formula; symmetry; method; result
beta-mercuric chromate; -; HSE; theoretical electronic band gap 2.70 eV
MgBeTe₂; I4̄2d; r²SCAN; "r2SCAN phonon thermal conductivity in the a direction at 300 K from Boltzmann transport theory 16.72 W/(m·K); lattice thermal conductivity along the b axis at 300 K (BTE, r2SCAN) 16.72 W/(m·K); lattice thermal conductivity along the c axis at 300 K (BTE, r2SCAN) 14.63 W/(m·K); r2SCAN BTE mean free path Λ50 at 50% thermal conductivity accumulation at 300 K 98.5 nm; average LTC at 300 K excluding isotope scattering, from r2SCAN Boltzmann transport calculations 18.52 W/(m·K); four-phonon scattering fraction for heat-carrying modes at 300 K from the Boltzmann transport equation with r2SCAN 13.4 %"